Calculated properties

* rhombohedral BiFeO3 in R3c, #161, -2.25% (0001) biaxial strain, out-of-plane dimension fixed: MACE-MPA-0 (machine-learned potential) strain energy per atom 13.56 meV/atom, mean biaxial stress (tension positive) -7.490 GPa
* tetragonal Sr2AlTaO6 in P4/mmm, #123, at 2 gigapascals: HSE06@PBE theoretical band gap 2.9 eV
* ferroelectric orthorhombic HfO2, -1.6% [010] uniaxial strain: GGA-PBEsol static dielectric constant ε_0 21; vs measured: HfO2 (orthorhombic ferroelectric, Pca21): static permittivity 30 (approximate value, polycrystalline film)
* tetragonal Sr2AuGaO4 in P4/mmm, #123: SevenNet-0 (machine-learned potential) formation energy from the elements -1.7 eV/atom